[r2SCAN+rVV10 with independent particles and HSE06's gap] Y3HgInCl12 in C2/m, #12: electronic permittivity by independent particles = 4.19, limiting solar efficiency of a film 500 nm thick = 9.5 %, absorption coefficient at 589 nm = 0.13 per μm
[r2SCAN with independent particles and HSE06's gap] BaGeN2 in Cmce, #64: electronic permittivity by independent particles = 5.08, Abbe number = 21.2, spread of the onset of absorption between polarisations = 0.28 eV, absorption coefficient at 589 nm = 0.00 per μm
[r2SCAN+rVV10 with independent particles and G0W0's gap] KReP2 in P63/mmc: electronic permittivity by independent particles = 12.76, spread of the onset of absorption between polarisations = 1.28 eV, limiting solar efficiency of a film 500 nm thick = 29.7 %, absorption coefficient at 1064 nm = 3.10 per μm
[an independent-particle absorption spectrum (r2SCAN, shifted to HSE06's gap)] ScGaP2 in R3m, #160: electronic permittivity by independent particles = 11.80, long-wave birefringence by independent particles = 0.037, long-wave refractive index by independent particles = 3.43, spread of the onset of absorption between polarisations = 0.22 eV, calculated height of the onset of absorption above the band gap = 1.24 eV
[r2SCAN with independent particles and r2SCAN's gap] SrAs in P6_3/mmc, #194, gap: own, wavelength: 589, thickness: 500: electronic permittivity by independent particles = 9.40
[r2SCAN+rVV10 with independent particles and HSE06's gap] Li3AuS2 in Ibam, #72, gap: HSE06, wavelength: 589, thickness: 500: electronic permittivity by independent particles = 5.39
[r2SCAN+rVV10 with independent particles and HSE06's gap] NaBa2CuO4 in I4/mmm, #139: electronic permittivity by independent particles = 4.12, spread of the onset of absorption between polarisations = 0.22 eV, limiting solar efficiency of a film 500 nm thick = 5.7 %, absorption coefficient at 589 nm = 0.00 per μm
[an independent-particle absorption spectrum (r2SCAN, shifted to HSE06's gap)] AlSbI in P-3m1, #164: electronic permittivity by independent particles = 6.98, calculated height of the onset of absorption above the band gap = 0.53 eV
[r2SCAN with independent particles and G0W0's gap] Ba3Sc2O5Te in P4/mmm, #123: electronic permittivity by independent particles = 4.49, Abbe number = 23.5, spread of the onset of absorption between polarisations = 0.72 eV, absorption coefficient at 285 nm = 6.36 per μm
[r2SCAN+rVV10 with independent particles and HSE06's gap] ThTiBr4Cl4 in I-4, #82: electronic permittivity by independent particles = 3.94, Abbe number = 12.4, spread of the onset of absorption between polarisations = 0.03 eV, limiting solar efficiency of a film 500 nm thick = 2.6 %, absorption coefficient at 589 nm = 0.00 per μm
[r2SCAN with independent particles and r2SCAN's gap] Ag3HS2 in R-3m, #166: electronic permittivity by independent particles = 6.91, spread of the onset of absorption between polarisations = 0.09 eV
[r2SCAN with independent particles and HSE06's gap] LiMgN in R-3m, #166, gap: HSE06, wavelength: 589, thickness: 500: electronic permittivity by independent particles = 4.46
[r2SCAN+rVV10 with independent particles and HSE06's gap] SbAsP2 in Cm, #8: electronic permittivity by independent particles = 17.00, spread of the onset of absorption between polarisations = 0.61 eV, limiting solar efficiency of a film 500 nm thick = 18.0 %, absorption coefficient at 589 nm = 19.08 per μm
[an independent-particle absorption spectrum (r2SCAN+rVV10, shifted to HSE06's gap)] orthorhombic ZnGeN2 in Pna21: electronic permittivity by independent particles = 5.01, long-wave birefringence by independent particles = 0.020, long-wave refractive index by independent particles = 2.24, Abbe number = 24.2, spread of the onset of absorption between polarisations = 0.09 eV, calculated height of the onset of absorption above the band gap = 0.06 eV; vs experimental value: ZnGeN2 (Pna21): refractive index = 2.46 (film, at 632.8 nm, along c, ellipsometry)
[r2SCAN with independent particles and HSE06's gap] LuAgS2 in Pnma, #62: electronic permittivity by independent particles = 6.28, Abbe number = 13.5, spread of the onset of absorption between polarisations = 0.36 eV, limiting solar efficiency of a film 500 nm thick = 2.7 %, absorption coefficient at 589 nm = 0.00 per μm
[r2SCAN with independent particles and HSE06's gap] LiAlF4 in Cccm, #66, gap: HSE06, wavelength: 589, thickness: 500: electronic permittivity by independent particles = 1.74